First-principles data

crystal  space group  case  functional  remark  highest stable charge [e]  lowest stable charge [e]
zinc-blende InAs  F-43m  Cr on In's site  DFT-HSE06  a charge may not be stable; this method missed its lab check  1  0.00